Crystal	Space group	System	Method	MFA antiferromagnetic ordering temperature T_N by total-energy mapping with the HSE06 hybrid functional [K]	θCW (HSE06, fit to magnetic configurations) [K]	HSE06 spin-wave bandwidth from exchange constants fitted to magnetic orderings [meV]	Spin-wave speed c from a spin model fitted to HSE06 energies of magnetic orderings [km s⁻¹]
CaV4O9	P4/n	transition: Néel	HSE06 fit to orders	33	-34	21	3.5